Simulation summary

Compound & System & Theory & Remark & Result \\
\hline
adsorbate-free Pt(111) & one impact of a neutral 6.8 eV Xe atom, incident at 45° from the normal, on a line that passes 0.88 Å from Pt at the top and 1.29 Å from Pt at the top, slab at 0 K, depths below the host's highest atom, negative above it & r²SCAN molecular dynamics & one trajectory, not a mean & projectile kinetic energy at 119.5 fs 2.59 eV; projectile kinetic energy at 143 fs 2.57 eV; projectile kinetic energy at 202.8 fs 3.33 eV; projectile kinetic energy at 232.1 fs 3.36 eV; projectile kinetic energy at 261.4 fs 3.33 eV; projectile kinetic energy at 320.4 fs 3.26 eV \\
adsorbate-free W(110) & one impact of a neutral 25 eV Cl atom, incident along the normal, aimed at a point 0.1 Å from the highest W atom, on a line that passes 0.10 Å from W at the top and 1.48 Å from W 2.1 Å below the top, slab at 0 K, depths below the host's highest atom, negative above it & r²SCAN molecular dynamics & one trajectory, not a mean & projectile kinetic energy at 0.7 fs 26.63 eV; projectile kinetic energy at 5.9 fs 27.65 eV; projectile kinetic energy at 11 fs 28.30 eV; projectile kinetic energy at 16.3 fs 19.91 eV; projectile kinetic energy at 20.4 fs 0.85 eV; projectile kinetic energy at 27.4 fs 13.92 eV \\
adsorbate-free Ru(0001) & one impact of a neutral 15 eV Ar atom, incident along the normal, aimed at a point 0.1 Å from the highest Ru atom, on a line that passes 0.10 Å from Ru at the top and 1.48 Å from Ru 2.0 Å below the top, slab at 0 K, depths below the host's highest atom, negative above it & r²SCAN molecular dynamics & one trajectory, not a mean & projectile kinetic energy at 1.3 fs 15.02 eV; projectile kinetic energy at 8.9 fs 14.99 eV; projectile kinetic energy at 16.6 fs 14.88 eV; projectile kinetic energy at 24.3 fs 13.89 eV; projectile kinetic energy at 34.9 fs 1.11 eV; projectile kinetic energy at 54.8 fs 4.20 eV \\
bare Si(100), with buckled dimers (p(2×2)) & one impact of a neutral 25 eV H atom, incident along the normal, aimed at a point 0.1 Å from the highest Si atom, on a line that passes 0.10 Å from Si at the top and 1.82 Å from Si 1.4 Å below the top, slab at 0 K, depths below the host's highest atom, negative above it & r²SCAN molecular dynamics & the pseudopotentials make the closest collision's repulsion too low; one trajectory, not a mean & projectile kinetic energy at 5.4 fs 24.16 eV; projectile kinetic energy at 6.4 fs 22.74 eV; projectile kinetic energy at 7.3 fs 21.69 eV \\